Q: What does DD-PBE0 on HSE06 geometries give for a Pt substitutional on Si in quartz (silicon dioxide) (P3$_2$21) (charge +1, spin 1/2, about C2 symmetry, nucleus: O with 1 Si at 1.68 Å and 1 Pt at 1.88 Å, 1.88 Å from the atom with the most spin, mean of 2 alike) (remark: the ground state is unsure)?
A: The isotropic ¹⁷O hyperfine constant A$_{iso}$ is -2.83 MHz, the ¹⁷O anisotropic HFCC A$_{aniso}$ (A∥ = A$_{iso}$ + 2A_aniso) is -45.8 MHz, the ¹⁷O quadrupole coupling constant is -11.2 MHz and the Voronoi spin population of the atom is 0.229 electrons.

Task: estimate the HSE result for a C substitutional on O adjacent to a Si substitutional on Hf in monoclinic hafnium dioxide (charge +3, spin 1/2, on the O site with 3 Hf at a mean 2.08 Å, about C1 symmetry, nucleus: O with 1 C at 1.33 Å and 2 Hf at 2.11 to 2.32 Å, 1.33 Å from the atom with the most spin).
Answer: isotropic ¹⁷O hyperfine constant A$_{iso}$ -17.5 MHz, ¹⁷O anisotropic HFCC A$_{aniso}$ (A∥ = A$_{iso}$ + 2A_aniso) -21.9 MHz, ¹⁷O quadrupole coupling constant -7.43 MHz, asymmetry parameter η 0.43, Voronoi spin population of the atom 0.127 electrons and net s-electron spin within the atom's projector augmented-wave sphere 0.003 electrons